DFT results

PtSr4O6 in R-3c was studied in r²SCAN shifted to the HSE06 gap, where its refractive index at long wavelengths equals 2.03, its electronic permittivity equals 4.12, its refractive index at 589 nm equals 2.08, its birefringence at long wavelengths equals 0.033, its birefringence at 589 nm equals 0.036 and its Abbe number equals 27.
Within r²SCAN+rVV10 shifted to the HSE06 gap, C30H24N10O2 in P-1 is found to have a refractive index at long wavelengths of 1.84, an electronic permittivity of 3.38, a refractive index at 589 nm of 1.90, a birefringence at long wavelengths of 0.405, a birefringence at 589 nm of 0.471 and a Abbe number of 17.
UGdH2I4 in P-6m2 was studied in r²SCAN+rVV10 shifted to the HSE06 gap, where its refractive index at long wavelengths equals 2.32, its electronic permittivity equals 5.40, its refractive index at 589 nm equals 2.73, its birefringence at long wavelengths equals 0.109, its birefringence at 589 nm equals 0.676 and its onset of direct absorption at 1 per μm equals 1.90 eV.
Within r²SCAN shifted to the HSE06 gap, RhPdLi2F8 in Cmmm is found to have a refractive index at long wavelengths of 1.83, an electronic permittivity of 3.35, a refractive index at 589 nm of 2.04, a birefringence at long wavelengths of 0.362, a birefringence at 589 nm of 0.600 and an onset of direct absorption at 1 per μm of 2.12 eV.
Within r²SCAN+rVV10 shifted to the HSE06 gap, Ga2ZnTe2S2 in C2 is found to have a refractive index at long wavelengths of 2.69, an electronic permittivity of 7.23, a refractive index at 589 nm of 2.97, a birefringence at long wavelengths of 0.112, a birefringence at 589 nm of 0.197 and an onset of direct absorption at 1 per μm of 2.44 eV.
Within r²SCAN shifted to the HSE06 gap, RbK3Zn2Pb2 in Pm is found to have a refractive index at long wavelengths of 3.41, an electronic permittivity of 11.6, a refractive index at 589 nm of 4.31, a birefringence at long wavelengths of 0.783, a birefringence at 589 nm of 2.355 and an onset of direct absorption at 1 per μm of 0.82 eV.
Within r²SCAN shifted to the HSE06 gap, double perovskite IrMgCa2O6 is found to have a refractive index at long wavelengths of 2.47, an electronic permittivity of 6.08, a refractive index at 589 nm of 3.21, a birefringence at long wavelengths of 0.106, a birefringence at 589 nm of 0.499 and an onset of direct absorption at 1 per μm of 2.04 eV.
Within r²SCAN shifted to the HSE06 gap, Mg5TiO4(BO3)2 in Pmc21 is found to have a refractive index at long wavelengths of 1.83, an electronic permittivity of 3.36, a refractive index at 589 nm of 1.89, a birefringence at long wavelengths of 0.027, a birefringence at 589 nm of 0.028 and an onset of direct absorption at 1 per μm of 2.69 eV.